Calculated properties

When RuPS (space group P21) is calculated with DFT (r2SCAN), the average Bader volume of Ru is 14.0 Å^3, the average Bader volume of P is 14.8 Å^3 and the average Bader volume of S is 16.5 Å^3.

When La$_{3}$ScS$_{6}$ (space group Pnnm, orthorhombic) is calculated with DFT (r2SCAN), the density of states effective mass for electrons is 0.56 mₑ, the conduction band effective density of states N$_{c}$ at room temperature is 1e+19 cm^-3, the energy separation to the next conduction band is 0.20 eV, the m$_{h}$ is 0.66 mₑ, the hole density-of-states effective mass is 0.74 mₑ and the VB effective density of states at room temperature is 1.6e+19 cm^-3.

When USc₂K₃Te₆ (space group C2/m) is calculated with r2SCAN+rVV10, the electron effective mass m* is 0.74 mₑ.

We ran DFT (r2SCAN) on Sr2Mg4AgAu3 (space group P-4m2) and found that its mean atomic volume is 24 Å³ per atom.

We ran DFT (r2SCAN) on Ca2IrGe3 (space group Fmmm) and found that its minimum Ir–Ge interatomic distance is 2.36 Å and its minimum Ca–Ge interatomic distance is 3.19 Å.

When Ba$_{2}$LaYSe$_{4}$ (space group P2/m, monoclinic) is calculated with r2SCAN+rVV10, the average Bader volume of Ba is 28.1 Å^3, the average Bader volume of La is 23.3 Å^3, the average Bader volume of Y is 16.8 Å^3 and the average Bader volume of Se is 36.1 Å^3.

When Ta3Te2S4 (space group P3m1) is calculated with r2SCAN+rVV10, the N(E$_{F}$) including spin-orbit coupling is 0.83 per eV per atom.

When Cs$_{2}$KCd$_{2}$Cl$_{7}$ (space group I4/mmm, tetragonal) is calculated with r2SCAN+rVV10, the effective hole mass parallel to the ab plane is 1.4 mₑ.